First-principles data

RuRhCo (I4mm) by r2SCAN meta-GGA => density of electronic states g(E) within roughly 0.2 eV on either side of the Fermi level 1.071 states/eV per atom, ⟨vF⟩ 4.162 10⁵ m/s, spin polarisation near the Fermi level -12.71 %, largest local spin magnetic moment μ_spin 1.701 μB
HgNaRb2F6 (100) surface (I4/m, #87), d_slab = 12.3 Å by DFT (PBEsol) => density of electronic states g(E) within roughly 0.2 eV on either side of the Fermi level 0.886 states/eV per atom
Hf2VS4Se2 (C2/m), sheet, 1 layer by r2SCAN+rVV10 => density of electronic states g(E) within roughly 0.2 eV on either side of the Fermi level 0.183 states/eV per atom, spin polarisation near the Fermi level 83.20 %, largest local spin magnetic moment μ_spin 1.153 μB
Nb3WC4 (R-3m), (11-20) surface, 4.7 Å film by r2SCAN meta-GGA => density of electronic states g(E) within roughly 0.2 eV on either side of the Fermi level 0.538 states/eV per atom
Co2IrTi3 (10-10) surface (P-3m1, #164), d_slab = 7.3 Å by vdW-DF-cx => density of electronic states g(E) within roughly 0.2 eV on either side of the Fermi level 0.787 states/eV per atom
Zr3Mn2Zn (P4/mmm), (101) surface, 9.1 Å film by DFT (PBEsol) => density of electronic states g(E) within roughly 0.2 eV on either side of the Fermi level 0.886 states/eV per atom, spin polarisation near the Fermi level -12.73 %, largest local spin magnetic moment μ_spin 3.525 μB
Zn2PdMg4 (0001) surface (R-3m, #166), d_slab = 21.6 Å by WC => density of electronic states g(E) within roughly 0.2 eV on either side of the Fermi level 0.366 states/eV per atom
La2Sr (10-11) surface (P-3m1, #164), d_slab = 15.5 Å by DFT (PBEsol) => density of electronic states g(E) within roughly 0.2 eV on either side of the Fermi level 1.623 states/eV per atom